Crystal	System	Theory	Remark	O 1s BE shift due to initial-state effects, relative to the same lattice site in the pristine bulk [eV]
m-HfO₂	barium-for-hafnium substitution paired with a nitrogen-for-oxygen substitution (Ba_Hf–N_O), charge +3, on the O site with 3 Hf at 2.04 to 2.14 Å, atom: O with 1 N at 1.26 Å, 2 Hf at 2.21 to 2.66 Å and 1 Ba at 2.50 Å, 1.3 Å from the defect	r2SCAN ΔSCF	such values missed their lab check	4.64